Computed values

Formula, Space group, Case, Method, Remark, Result
Sc2SnN, -, "slab model of the (11-20) surface, slab thickness of about 10 Å, surface indexed in the ordered cell", HSEsol, -, density of states within about 0.2 eV of the Fermi level 0.355 states/eV per atom
In3AlAs2Sb2, P3m1, "(11-20) surface, 8.8 Å film", DFT (LDA), doubtful: it includes the strain energy of another functional's geometry, surface energy 0.44 J/m²
BaY3Ru, -, "slab model of the (001) surface, ~13 Å thick, indexed on the ordered crystal's axes, outermost Ba replaced by La", DFT (PBEsol), -, work function 3.13 eV
Hg2Zn3Se4Te, #160, "(010) facet, thickness t = 8.4 Å", MACE-MPA-0+D3(BJ) (machine-learned potential), -, surface energy 0.36 J/m²